DFT results

1. Ag4Pb2HfSnSe8 (space group C2): PBEsol (remark: doubtful: it includes the strain energy of another functional's geometry) energy of mixing from Ag2PbSnSe4 and Ag2PbHfSe4 in the I-4 structure -1.830 meV/atom